First-principles data

CuMnO₂ (P1̄), under biaxial strain of +2.4% in the (100) plane by vdW-DF-cx => total magnetic moment per atom 0.0 μ_B/atom
LiCaSn₂ (F4̄3m) by PBEsol => N(E) within ~0.2 eV of EF 0.461 states/eV per atom, average band velocity magnitude at EF 5.628 10⁵ m/s
Cd3S2Te (P3m1), -3% biaxial strain in the (0001) plane by LDA => volume 26 A^3/atom
MgCo3O4 (P3m1) by PBEsol (remark: not the ground state) => highest spin magnetic moment among all atomic sites 2.314 μB
In₄AlP₄As (Imm2) by MACE-MPA-0 (machine-learned potential) => formation enthalpy -0.3 eV per atom
Mo2Cr2CN3 (P-3m1) by PBE (remark: doubtful: it includes the strain energy of another functional's geometry) => energy relative to the ordered P3m1 structure -0.158 meV/atom
TiSnSe₂Te₂ (Pm) by PBE+D3(BJ) (remark: doubtful) => N(E) within ~0.2 eV of EF 0.349 states/eV per atom
Zr2TiPtSi4 (Pm), +2% biaxial strain in the (100) plane, other dimensions held by PBEsol => N(E) within ~0.2 eV of EF 0.466 states/eV per atom